Calculated properties

According to r2SCAN, fluorine on the boron site (F<sub>B</sub>) in Ti<sub>2</sub>ReB<sub>2</sub> in P4/mbm, #127 (dopant: F, 12.5%) has a lattice constant a of 5.979 Å, a lattice constant c of 3.185 Å, a mean distance from the doped site to its nearest neighbour of 2.114 Å and a change in volume per atom of 1.989 %.

At the PBE level, HgZnS2 in P3m1 shows a mean electron mass of 0.08 m_e.

According to PBEsol, a nanosheet of In<sub>2</sub>SbI (remark: doubtful) has an electron affinity of 3.82 eV.

At the PBEsol level, a SnSi<sub>4</sub>C<sub>3</sub>Ge<sub>2</sub>(11-20) slab in R3m, #160 (5.3 Å thick) shows a work function of 4.52 eV.

According to PBE, zinc on the aluminum site (Zn<sub>Al</sub>) (site 3 of 5) in WMoAl<sub>10</sub> in P312, #149 (site fraction 1/30) has a lattice constant a of 4.915 Å, a lattice constant c of 8.876 Å, a mean distance from the doped site to its 12 nearest neighbours of 2.786 Å and a change in volume per atom of -0.144 %.

At the SevenNet-l3i5+D3(BJ) (machine-learned potential) level, CdInAlO<sub>4</sub> in R3m, #160 shows an elastic constant C44 of 18.96 GPa, a Poisson's ratio (Hill average) of 0.398, a longitudinal speed of sound in a polycrystal of 5.798 km/s, a transverse speed of sound in a polycrystal of 2.390 km/s and an elastic Debye temperature of 347.2 K.

According to r2SCAN, a Ti<sub>4</sub>VN<sub>5</sub>(001) slab in Immm, #71 (7.4 Å thick) has a surface energy of 3.04 J/m2.

At the HSE06 level, C in Fd-3m shows a calculated band gap of 5.28 eV. When it is measured, the band gap is 5.5 eV (diamond, 300 K).

At the PBE level, BaLaBi in Imm2, #44 shows a lattice constant a of 4.933 Å, a lattice constant b of 5.168 Å, a lattice constant c of 18.57 Å, a density of 6.808 g/cm³, a mean distance to the nearest neighbour of 3.490 Å and a shortest distance between two atoms of 3.451 Å.

At the rSCAN level, Ba<sub>2</sub>AlNbO<sub>6</sub> (barium aluminum niobate) in P4/mmm, #123 (remark: doubtful) shows a hole mass (harmonic mean over directions) of 1.532 m_e.

According to PBE, a HgZnTe<sub>2</sub>(11-20) slab in P3m1, #156 (9.0 Å thick) has an electron affinity of 4.05 eV.

According to PET-MAD-S 1.6+D3(BJ) (machine-learned potential), InGaSe<sub>2</sub> in R3m, #160 has a shear modulus (Hill average) of 17.88 GPa, a Young's modulus (Hill average) of 44.96 GPa, an elastic constant C11 of 81.71 GPa, an elastic constant C12 of 23.51 GPa, an elastic constant C13 of 12.58 GPa and an elastic constant C33 of 38.76 GPa.

At the SevenNet-l3i5 (machine-learned potential) level, Rb2Cd8As5P in Pm shows a bulk modulus of 29 GPa.

At the mBJ level, KTaO<sub>3</sub> (potassium metatantalate) in Pm-3m, #221 shows a calculated widest gap near the Fermi level of 3.497 eV and a calculated gap between filled and empty levels of 3.497 eV. As measured, it has a band gap of 3.5 eV (n-type).

At the rSCAN level, Nb3Sb in Pm-3n shows an energy of formation of -0.35 eV/atom.

At the r2SCAN+D3(BJ) level, a neutral In vacancy in Y2GaInN4 in R-3m (32-atom cell, from the pure elements) (remark: doubtful: it includes the strain energy of another functional's geometry) shows a defect formation energy of 6.25 eV.

At the PBEsol level, a neutral iron-on-cobalt antisite (Fe<sub>Co</sub>) in CoFe in P4/mmm, #123 (Co-rich chemical potentials, 32 atoms per supercell, biaxial ε<sub>∥</sub> = -3.6% in (001)) shows a defect formation energy of 0.02 eV.

According to PBEsol, B2 ScAl has a density of states within about 0.4 eV of the Fermi level of 0.518 states/eV per atom.

At the PBE level, a neutral Nb vacancy (site 1 of 2) in Ta2Nb3N5 in P-6m2 (40-atom cell, from the pure elements) (remark: doubtful: it includes the strain energy of another functional's geometry) shows a defect formation energy of 3.41 eV.

According to PBE, Li<sub>3</sub>AgCl<sub>3</sub>Br in I4mm, #107 has an elastic constant C13 of 21.81 GPa, an elastic constant C33 of 24.87 GPa and an elastic constant C44 of 11.28 GPa.

At the PBE+rVV10L level, a B20 cobalt monogermanide(001) slab (7.0 Å thick) (remark: doubtful: it includes the strain energy of another functional's geometry) shows a surface energy of 1.59 J/m2.

At the HSE06@PBE level, a neutral tellurium vacancy (V<sub>Te</sub>) in CdTe (cadmium(II) telluride) in I-4m2, #119 (biaxially strained by +0.75% in the (001) plane, cell of 32 atoms) shows a calculated widest gap near the Fermi level of 1.817 eV and a calculated gap between filled and empty levels of 1.817 eV. In the lab, undoped CdTe (F-43m) shows a band gap of 1.5 eV (bulk).

According to SevenNet-l3i5 (machine-learned potential), LiAgH<sub>2</sub>F<sub>4</sub> in P2/m, #10 has an energy of mixing from AgHF2 and LiHF2 in the R-3m structure of 16.84 meV/atom.

According to rev-vdW-DF2, a TiPdSi<sub>2</sub>(010) slab in P2<sub>1</sub>/m, #11 (7.0 Å thick) has a work function of 4.69 eV.

According to vdW-DF-cx, the (010) surface of Ta<sub>2</sub>O<sub>5</sub> (ditantalum pentoxide) in Cmmm, #65 (19.7 Å thick) has an electron affinity of 4.70 eV. Measurements on Ta2O5 (phase not stated) find an electron affinity of 3.3 eV.

At the PET-OMat-S (machine-learned potential) level, boron on the silicon site (B<sub>Si</sub>) (site 4 of 4) in SnSi<sub>4</sub>Ge<sub>5</sub> in Cm, #8 (site fraction 1/12) shows a substitution energy of 0.74 eV.

At the PBE level, a chalcopyrite silver gallium disulfide(110) slab in I-42d, #122 (5.9 Å thick) shows an electron affinity of 4.17 eV.

At the MACE-MPA-0+D3(BJ) (machine-learned potential) level, Si<sub>3</sub>GeC<sub>4</sub> in P-43m, #215 shows a shear modulus (Hill average) of 147.7 GPa, a Young's modulus (Hill average) of 359.2 GPa, an energy of mixing from SiC and GeC in the F-43m structure of 7.307 meV/atom, a Poisson's ratio (Hill average) of 0.216, a Vickers hardness (empirical estimate) of 22.30 GPa and a longitudinal speed of sound in a polycrystal of 10.14 km/s.

At the PBEsol level, gallium on the germanium site (Ga<sub>Ge</sub>) in A15 triniobium germanide (site fraction 1/8) shows a substitution energy of 0.53 eV.

At the PBE level, the (100) surface of ScNbB2 in Pmn21 (7.9 Å film) shows a density of states within about 0.2 eV of the Fermi level of 0.451 states/eV per atom.

At the LDA level, an orthorhombic dicadmium stannate(010) slab (10.0 Å thick) shows an electron affinity of 5.72 eV.

At the revPBE level, WMoSi<sub>4</sub> in Cmmm, #65 shows a density of states within about 0.4 eV of the Fermi level of 0.118 states/eV per atom.